First-principles data

We ran mBJ on CaSnTeO6 (P312) (+1% uniaxial strain along [1-100]) and found that its calculated smallest direct gap is 5.072 eV.
We ran r2SCAN+rVV10 on Sn3Sb6Te11Se (Cm) and found that its calculated smallest direct gap is 0.396 eV.
We ran PBEsol+D3(BJ) on InGeP (P3m1) (remark: doubtful: the gap is so narrow that the bands may be crossed or inverted) and found that its calculated smallest direct gap is 0.141 eV.
When HfClI3 (P63mc) is calculated with r2SCANh, the calculated smallest direct gap is 4.146 eV.